Simulation summary

crystal; system; theory; remark; ¹⁷O quadrupole coupling constant (C_Q) [MHz]
amorphous InGaZnO4; "O atom (bonded to 1 In, 1 Ga and 2 Zn; 3.01 Å from the defect) at an O vacancy (charge +2; the missing O was bonded to 1 In, 1 Ga and 1 Zn; nearest metals Ga at 2.3 Å, In at 2.5 Å, Zn at 2.7 Å, Ga at 2.7 Å and Ga at 3.2 Å)"; HSE06 on r2SCAN geometries; "such values missed their lab check; a learned potential made the glass"; -3.32